Calculations on Pd₂HgAg [C2/m] with DFT-PBE yield a density of 12.54 g/cm³, a mean distance to the nearest neighbour of 2.850 Å, a lattice constant a of 9.349 Å, a lattice constant b of 2.986 Å, a lattice constant c of 5.042 Å and a β of the conventional cell of 101.1 °.
With DFT-PBEsol, we obtain for Si2GeSn [Cm] (-1% uniaxial strain along [100]) a density of states within about 0.4 eV of the Fermi level of 0.117 states/eV per atom, an energy relative to the unstrained cell of 0.671 meV/atom and a uniaxial stress, positive in tension of -0.835 GPa.